compound  space group  case  method  remark  magnetization M [μB per atom]
chromium nitride  I4/mmm  biaxially strained by +1% in the (001) plane  DFT (PBE)  -  0.00
LuZn4FeO7  P63/mmc  -  r2SCAN meta-GGA  -  0.38
Gd3Al2P4  C2/c  -  PBE+U  -  2.48
Sr2NiTeO6  I4/m  -  WC  not the ground state  0.20
LuNi5  P6/mmm  -  revPBE  -  0.22
Mn4AuZn3  P4/mmm  -0.5% uniaxial deformation along [100]  DFT (PBEsol)  -  1.74
MnZrO3  R-3  -  rev-vdW-DF2+U  -  0.00
Fe2CoNi  Pmma  +3% biaxial strain in the (010) plane  DFT (PBEsol)  -  1.84
Pb2FeNbO6  Pmm2  keeping the Ba2FeNbO6 lattice  DFT (PBE)  -  0.43
MnZnTe2  P-4m2  biaxially strained by -0.75% in the (001) plane  DFT (PBEsol)  -  0.00
Mg2CuV2O8  P21/c  -  r2SCAN meta-GGA  -  0.08
Mn4CdO8  R-3m  -  r2SCAN meta-GGA  -  1.08
rutile nickel fluoride  P42/mnm  -  PBEsol+U  -  0.00
Cs3CuNiO4  Cmcm  -  PBE+U  -  0.00
FeNi3B4  Pm  -  DFT (PBE)  -  0.09
Pb2TiVS6  Pmm2  biaxially strained by -0.8% in the (001) plane  HSE06 hybrid DFT  -  0.10
LiMnNbO4  P4322  -  PBE0  -  0.71
Mn3PtCo2Sb3  P3m1  -  DFT-LDA  -  1.12
O1-cobalt dioxide  -  -  DFT-LDA  -  0.21
copper(II) chloride  -  two-dimensional structure  WC  doubtful  0.04
Sr2MnCoO6  Fm-3m  -1.6% uniaxial deformation along [110]  DFT (PBE)  -  0.57
EuPb3  P4/mmm  -  DFT-LDA  -  0.00
Ni3Al2  P4/mmm  +2.25% biaxial strain in the (001) plane, other dimensions held  DFT (PBEsol)  -  0.02
RbVFeF7  Cmcm  -  PBE+U  -  0.50